PBEsol predicts that a (10-10) slab of ScZr3Ru4 [R-3m] (6.6 Å slab) has an E_vac − E_F of 3.60 eV.
PBEsol predicts that a (100) slab of Au2Ag [Cmcm] (8.2 Å slab) has an E_vac − E_F of 4.85 eV.
r2SCAN gives a (110) slab of Ta2NbRu2Cu [P4mm] (8.5 Å slab) an E_vac − E_F of 4.42 eV.
MGGAC gives a (100) slab of LaIrAl3 [I4mm] (8.6 Å slab) an E_vac − E_F of 3.88 eV.
PBEsol predicts that a (010) slab of MgZr3Pt2PdIn2 [Amm2] (19.6 Å slab) has an E_vac − E_F of 4.16 eV.
HSE06 predicts that a (110) slab of VRhSb [F-43m] (4.2 Å slab) (remark: doubtful) has an E_vac − E_F of 4.51 eV.
HSE06 gives a (110) slab of MgZr2Ti [P4/mmm] (6.4 Å slab) an E_vac − E_F of 3.68 eV.
PBEsol predicts that the (11-20) surface of RuRh2Pd [R-3m] (9.4 Å film) has an E_vac − E_F of 4.74 eV.
PBEsol gives a (110) slab of Ti3Zn2Ga [P4/mmm] (4.0 Å slab) an E_vac − E_F of 3.88 eV.
PBEsol predicts that a (001) slab of Ta10Nb [C2/m] (14.2 Å slab) has an E_vac − E_F of 3.85 eV.
HSE06 predicts that a (11-20) slab of Ta2W3Mo4 [P-3m1] (4.5 Å slab) has an E_vac − E_F of 4.51 eV.
r2SCAN gives the (100) surface of CaMgGa3 [I-4m2] (6.3 Å film) (remark: doubtful: the cells may differ in a second way, such as a distortion that only some of them made, so their differences needn't come from the stated change) an E_vac − E_F of 3.96 eV.
HSE06 predicts that a (10-10) slab of TaCrAlC [P63mc] (12.9 Å slab) has an E_vac − E_F of 4.27 eV.
PBEsol predicts that a (001) slab of RuCuO4 [P21/c] (10.3 Å slab) has an E_vac − E_F of 5.89 eV.
PBEsol predicts that the (10-10) surface of Y2RuIn3 [P63/mmc] (10.0 Å film) has an E_vac − E_F of 3.47 eV.
PBEsol predicts that a (100) film of Cr5Mn (about 13 Å thick ({100} on the underlying cubic axes)) (remark: doubtful) has an E_vac − E_F of 3.88 eV.